Simulation summary

According to RPBE, substitutional Ga on the Si site (site 2 of 2) in V3MoCo4Si4 (space group P-43m, #215) (25% Ga) has a density of states within about 0.4 eV of the Fermi level of 0.085 states/eV per atom. At the MS2 level, a (110) thin film of tantalum tetratelluride (about 9 Å thick) shows a work function of 4.09 eV. At the EAM (force field) level, CoAu3 (space group Pm-3m, #221) (remark: not the ground state) shows an energy of mixing from Au and Co in the Fm-3m structure of -19.95 meV/atom. According to DFT (PBEsol), a neutral O monovacancy in copper(II) oxide (space group P42/mmc, #131) (32-atom cell, O-rich) has a formation energy of 2.15 eV. According to HSE06@PBE, the (1 1 1) face of magnesium phosphide (space group Pn-3m, #224) (6.9 Å film) has an ionization energy of 4.61 eV. According to DFT (PBEsol), the (10-10) face of GaNbC2 (space group P63mc, #186) (11.9 Å film) has an ionization energy of 3.41 eV. At the DFT (PBEsol) level, the (100) surface of Pt2SnSi (space group Pmn21) (5.4 Å film) (remark: doubtful) shows a density of states within about 0.2 eV of the Fermi level of 0.453 states/eV per atom. At the DFT-LDA level, a 2D form of WSSe (space group R3m, #160) (1 layer) (remark: doubtful) shows an ionization energy of 5.25 eV. According to LAK, substitutional Nb on the Zr site in HfZr2AlC4 (space group Pmmm, #47) (25% Nb) has a density of states within about 0.4 eV of the Fermi level of 0.264 states/eV per atom. At the r2SCAN+D4 level, the (11-20) face of rosiaite-type calcium metaantimonate (5.3 Å film) shows an electron affinity of 4.33 eV. According to DFT (r2SCAN), a neutral Cd-on-Te antisite (next to 2 Cd and 2 Zn) in MgCdZn2Te4 (space group P-4m2, #115) (32-atom cell) has a calculated widest gap near the Fermi level of 0.939 eV and a calculated gap between filled and empty levels of 0.000 eV. According to PBE+D3, the (11-20) surface of ZnGePAs (space group R3m) (3.9 Å film) has an electron affinity of 4.20 eV. At the HSE06@PBE level, a 2D form of ordered Sb2S1.5Te1.5 shows a calculated widest gap near the Fermi level of 1.002 eV and a calculated gap between filled and empty levels of 1.002 eV. According to HSE06@PBE, the (1 0 0) face of yttrium orthoaluminate (space group Pnma, #62) (5.3 Å film) has a calculated band gap of 4.85 eV. At the DFT (r2SCAN) level, Ta3Nb4VC5N3 (space group Cm, #8) shows a volume of 11.0 Å³ per atom. At the DFT-LDA level, the (1 1 0) face of B3 zinc(II) oxide (8.0 Å film) shows an electron affinity of 5.01 eV. Measurements on ZnO (phase not stated) find an electron affinity of 4.1 eV (from conduction band level). According to HSE06@PBE, the (0 0 1) face of Li2HOI (space group Pnma, #62) (6.5 Å film) has an electron affinity of 1.77 eV. At the DFT (PBEsol) level, a 2D form of GeBiSbTe4 shows an ionization energy of 5.14 eV. According to DFT (PBE), a neutral In monovacancy (next to 4 As) in ordered InP0.4As0.6 (space group Imm2, #44) (30-atom cell, from the pure elements) has a formation energy of 3.31 eV. According to DFT (PBE), the (1 0 0) face of ordered PbS0.5Se0.5 (space group Pmmn, #59) (4.3 Å film) has a surface energy of 0.17 J/m². According to DFT (r2SCAN), substitutional Mg on the In site in InAg3O2 (space group R-3m, #166) (1 in 4) (remark: doubtful: it includes the strain energy of another functional's geometry) has a substitution energy of -1.73 eV. According to PW91, Cs2Sn2Cl3Br3 (space group Amm2, #38) has a volume of 36.3 Å³ per atom. According to DFT (PBEsol), In3Ga2N5 (space group Cm) has a lattice constant a of 11.27 Å, a lattice constant b of 3.373 Å, a lattice constant c of 8.301 Å, a density of 6.704 g/cm³, a mean distance to the nearest neighbour of 2.007 Å and a β of the conventional cell of 119.6 °. According to DFT (PBE), the (11-20) surface of AuAg (space group P-6m2) (8.8 Å film) has a surface energy of 0.85 J/m².